monoclinic ZrO2 (P21/c), vacancy of O next to interstitial H, charge -1, at a 4-fold site of O, C1 symmetry, local vibrational mode: the 2nd highest of 2
functional: r²SCAN
remark: the structure may be metastable in r2SCAN
KE(defect H)/KE(mode): 0.94
mode kinetic energy fraction on O at 2.32 Å from the defect's H: 0.03

β-Si3N4(0001) (6.0 NH2/nm², 6.0 NH/nm²), surface N atom (bonded to 2 H and Si, and to Al of the adsorbate; donating an H bond to N; level with the adsorbate-free surface's top heavy atom; one of 2 alike) beside the adsorbed product of the step N-H* + AlMe2(OiPr) → N-AlMe(OiPr)* + CH4, coverage 0.67 per nm²
functional: r2SCAN ΔSCF on r2SCAN+rVV10 geometries
remark: its lab check passed, but had no case like this; the product may have lower forms
binding energy Eb of the nitrogen 1s level with respect to the vacuum level of the surface without adsorbates (calibrated to one measured line): 402.75 eV
ΔEB(N 1s) relative to the substrate line: 2.33 eV
N 1s CLS in the initial-state approximation, relative to the substrate peak: 1.52 eV
final-state term of ΔEB(N 1s) relative to the substrate peak: 0.81 eV

entrance-channel complex of the gas-phase CH3CH2OH + c-(OSiH2OSiH2OSiH2OSiH2) → CH3CH2OSiH2OSiH2OSiH2OSiH2OH reaction, singlet; second reactant: a molecular model of a siloxane ring of four Si; surface modeled: silica
functional: ωB97M-V//ωB97X-D3(BJ)
remark: not checked against measurements
ΔH(298 K) relative to separated reactants: -31.0 kJ/mol

a-WO3 with 4.1 OH/nm² (W native oxide model), reaction [C4H9S]* + MoCl5 → Cl* + [C4H9S]MoCl4 at a full inhibitor layer of butanethiol (bound by BuSH + OH* → C4H9S* + H2O; 4.1 per nm²), 1.46 nm² cell, gas at 10 Pa
functional: transition-state theory on rev-vdW-DF2//r2SCAN+rVV10
remark: not checked against measurements; a lower path may exist; a structure isn't fully relaxed; an unconfirmed saddle; one patch of a glass that a learned potential made; other bonds change too; with estimated vibrations
log10 of the site-normalized net reaction rate in s⁻¹ at 250 °C, with competing channels neglected: -5.7
log10 of the site-normalized net reaction rate in s⁻¹ at 400 °C, with competing channels neglected: -4.5
log10 of the site-normalized net reaction rate in s⁻¹ at 550 °C, with competing channels neglected: -3.7

the aqueous cleavage of the Si-O bond of SiF2-O in the ring SiF2O(SiH2O) (a cluster model of strained SiO2) by OH⁻, 3 further explicit waters, etchant at 1 mol/L, associative path
functional: r2SCAN-D4/SMD//B3LYP-D4
remark: this method missed its lab check; no saddle was found, so a constrained structure stands in for it; in ωB97M-V/SMD it lies below a neighboring minimum, so is no barrier from that side
ΔG‡(TS1) vs. separated reactants (Si–O formation + H transfer, 25 °C): 32.8 kJ/mol

elementary step TiNCl2* → TiCl2* + N* over the TiN(100) facet terminated by both nitrogen and titanium
functional: RPBE//rev-vdW-DF2
remark: this method puts whole depositions too far uphill
reaction energy at infinite separation of the adsorbed species: 2.81 eV

product adduct in the gas-phase ligand-exchange reaction of Nb(CH3O)5 with Al(CH3)3 to give Nb(CH3O)4(CH3) and Al(CH3O)(CH3)2, singlet
functional: ωB97X-D3(BJ)
Nb–O distance (bond broken in the reaction): 2.19 angstrom
Mayer bond order of the reaction's scissile Nb–O bond: 0.33
Al–C distance (bond broken in the reaction): 4.61 angstrom
Mayer bond order of the reaction's scissile Al–C bond: 0.00
r_Nb–C (bond formed during the reaction): 2.18 angstrom
Mayer bond index of the Nb-C bond that the reaction creates: 1.12

an isolated pair of neutral Ca and Lu atoms, lowest electronic state found, relative to the separate atoms
functional: scalar-relativistic MP2
remark: not checked against measurements
energy relative to the separated atoms at R = 1 Å: 135.6 eV
energy relative to the separated atoms at R = 1.1 Å: 88.32 eV
energy relative to the separated atoms at R = 1.2 Å: 59.40 eV
energy relative to the separated atoms at R = 1.3 Å: 40.76 eV
energy relative to the separated atoms at R = 1.4 Å: 28.11 eV
energy relative to the separated atoms at R = 1.5 Å: 19.67 eV

ruthenium (0001) surface with an ordered (2×2) oxygen adlayer in hcp hollows at 1/4 monolayer coverage, reaction aniline → NHPh* + H* (by N-H scission, with the H going to the surface's O), 1.01 nm² cell, gas at 10 Pa
functional: transition-state theory on optB88-vdW//r2SCAN+rVV10
remark: r2SCAN+rVV10 missed its lab check on sticking probabilities; the product can fall back, so it assumes a further step that takes 1 s; the saddle may be that of another motion; with estimated vibrations
log10 of the site-normalized net reaction rate in s⁻¹ at 150 °C, with competing channels neglected: -8.7
log10 of the site-normalized net reaction rate in s⁻¹ at 250 °C, with competing channels neglected: -7.1
log10 of the site-normalized net reaction rate in s⁻¹ at 350 °C, with competing channels neglected: -7.3
log10 of the site-normalized net reaction rate in s⁻¹ at 450 °C, with competing channels neglected: -8.2

alpha-Al2O3 (R-3c), interstitial H next to interstitial H, charge 0, Ci symmetry
functional: PBEsol at r2SCAN's lattice
H-H bond distance at the defect site: 0.739 angstrom

amorphous SiO2 with 4.1 OH per nm², reaction [C5H13O2Si]* + Mo(PhEt)2 → [C5H13O2Si]Mo(PhEt)* + PhEt (Mo(PhEt)2 = bis(ethylbenzene)molybdenum) at a full inhibitor layer of trimethoxy(propyl)silane (bound by Si(nPr)(OMe)3 + H* → SiC5H13O2* + CH4O; 2.8 per nm²), 1.45 nm² cell, gas at 10 Pa
functional: transition-state theory on HSE06-D3(BJ)//r2SCAN+rVV10
remark: not checked against measurements; from a constrained structure, not a true saddle; one patch of a glass that a learned potential made; the slab has a lower form; with estimated vibrations
kB T² d ln k/dT for the reaction from the adsorbed state at 250 °C: 3.21 eV
decadic logarithm of the rate coefficient in s⁻¹ for reaction out of the adsorbed state at 250 °C: -18.2
log10 of the reaction probability per impingement at T = 250 °C: -30.7

bare (110) face of RuAl, surface Ru atom (bonded to 6 Al and 4 Ru, and to 2 F of the adsorbate; 0.1 Å above the adsorbate-free surface's top heavy atom) beside reacted hexafluorobutadiene (split into 3 × F (on Al and Ru) and C4F3 (on Al and Ru)), coverage 1.00 per nm²
functional: r2SCAN ΔSCF on r2SCAN+rVV10 geometries
remark: its lab check passed, but had no case like this; its calibration, in a metal, may not carry over; other products may be lower
Ru 3d5/2 core-level binding energy (CLBE, Fermi-level reference, aligned to one measured peak): 278.75 eV

m-HfO2, Ir interstitial, charge +1, atom: Ir with 4 O at 2.05 to 2.06 Å and 2 Hf at 2.54 Å, part of the defect
functional: r²SCAN
QTAIM atomic charge of Ir in the ground state: 0.40 e

Al(CH3CH(CH2)CH3)2F adsorbed on the Al/Rh-terminated RhAl(110) surface
functional: optB88-vdW//rev-vdW-DF2
remark: the same calculation in rev-vdW-DF2 missed its lab check
adsorbate binding energy (negative = attractive): -2.23 eV
E_form using solid Al and CH4, HF and H2 gases as references: 1.30 eV

gaseous WCl3(OH)⁻, quartet, anion of: trichloro(hydroxo)tungsten
functional: ωB97M-V//ωB97X-D3(BJ)
remark: the doublet is spin-contaminated, so the true gap may differ much
Eel(doublet) − Eel(quartet): 0.28 eV

clean Si(001)-(2×1) surface, band of the Si-H stretch of SiH bonded to two Cl and Ge (one mode per cell) at the reacting site after the step SiH2Cl2(g) → SiHCl2* + H* (at neighbouring atoms of two dimers in one row (bare Ge and bare Ge)), 2.4 nm² cell
functional: rev-vdW-DF2
remark: the product may have lower forms
harm. freq.: 2150 cm-1

isolated neutral Ne–Ni atom pair, lowest electronic state found, spin-unrestricted
functional: scalar-relativistic ωB97M-V
remark: unlike r2SCAN's
number of excess majority-spin electrons at a distance of 1.6 Å: 0.00

reaction Ta((CH3)3CN)(N(CH3)2)3* → Ta(CH3C(CH2)(CH3)N)(N(CH3)2)3* + H* on Al-terminated Al3Ta(110)
functional: optB88-vdW//rev-vdW-DF2
remark: this method puts whole depositions too far uphill
reaction energy at infinite separation of the adsorbed species: 0.14 eV

antipolar orthorhombic Hf0.5Zr0.5O2 (space group Pbca) in which lanthanum and aluminum substitute for 3.12% and 3.12% of the cations, respectively, and 1.56% of the oxygen sites are left empty to compensate, stress-free, one quasi-random Hf15Zr15LaAlO63 cell
functional: r²SCAN
remark: not checked against measurements
ΔE vs. Pca2_1: -14.2 meV per formula unit

wurtzite-structure GaN with 8.33% of its cation sites occupied by La, (0001) film at -1% biaxial strain, one quasi-random Ga44La4N48 cell, single domain
functional: PBEsol
remark: the same calculation in r2SCAN+rVV10 missed its lab check
effective piezoelectric coefficient d33,f of a clamped film along the film normal: 2.41 pm/V

amorphous ternary oxide containing gallium and zinc in a mole ratio of 1 to 5, Zn atom (neighbours O at 1.93, 1.95, 1.96 and 2.00 Å; nearest metal Ga at 2.96 Å; 2.84 Å from the defect) at an O vacancy (charge +1; the missing O was bonded to 1 Ga and 2 Zn; nearest metals Ga at 1.8 Å, Zn at 1.9 Å, Zn at 2.6 Å, Zn at 2.8 Å and Zn at 2.9 Å)
functional: HSE06 on r2SCAN geometries
remark: a learned potential made the glass; this form is never the stable one in HSE06
s-channel spin population in the atom's projector augmented-wave sphere: -0.002 electrons
atomic p spin population (PAW sphere): -0.002 electrons
d-projected spin population within the atomic PAW sphere: 0.002 electrons

amorphous-phase Al3O3N, one H2O molecule, at one cell's lowest site, centred 2 Å from the nearest atom of the undisturbed glass, closest contact H to O 1.42 Å, at rest
functional: r2SCAN+rVV10
remark: a learned potential made the glass; bonds of the glass change; for the intact gas, which may also react with the glass
ω_harm of the guest (highest mode, fixed host): 2710 cm-1
2nd highest harmonic vibrational wavenumber of the guest in the rigid glass: 2470 cm-1
3rd highest harmonic normal-mode frequency of the gas species with the glass network fixed: 1650 cm-1
4th highest harmonic frequency from the guest-only partial Hessian: 1240 cm-1
5th highest harmonic frequency from the guest-only partial Hessian: 1140 cm-1
6th highest harmonic frequency from the guest-only partial Hessian: 860 cm-1

gaseous Cu(NH2)2Cl
functional: ωB97M-V//ωB97X-D3(BJ)
remark: spin-contaminated
ground-state spin multiplicity: 1

the reaction Ir(EtCp)(chd)* → Ir(cyclo[C(CHCH3)CHCHCHCH])(chd)* + H* on Ir(111) precovered with 7.4 O per nm², 1.61 nm² cell, chd: 1,3-cyclohexadiene
functional: harmonic transition-state theory on optB88-vdW//rev-vdW-DF2
remark: the same calculation in rev-vdW-DF2 missed its lab check on clean surfaces' barriers; the barrier may be too high, as the path starts above the reactants' lowest state; any barrier to entering the layer is left out; may be too fast, as any rise to the separated fragments isn't counted
log10(reaction probability per collision from the gas) at 300 °C, site blocking by the layer ignored: -2.4